{"formula": "4H-silicon carbide", "case": "Si-site S, Si(k) site, total magnetization 1 μ_B (q = -1) and 0 μ_B (q = -2)", "xc": "HSE06", "remark": "such values missed their lab check", "relaxation energy in charge state -1, from the equilibrium geometry of charge state -2 [eV]": 0.46, "dimensionless Huang–Rhys coupling constant S for the defect relaxing in charge state -1 from its charge -2 geometry": 11, "effective vibrational energy ħΩ of the charge -1 state along the -1/-2 configuration coordinate [meV]": 38, "relaxation energy in charge state -2, from the equilibrium geometry of charge state -1 [eV]": 0.45, "dimensionless Huang–Rhys coupling constant S for the defect relaxing in charge state -2 from its charge -1 geometry": 8.4, "effective vibrational energy ħΩ of the charge -2 state along the -1/-2 configuration coordinate [meV]": 47}